First-principles data

Formula, Space group, Method, Result
O3PbZr, Amm2, WC, calculated band-gap energy 2.59 eV
PbCdSn2Se4, I4/mmm, GGA-PBEsol, E_f -0.46 eV atom⁻¹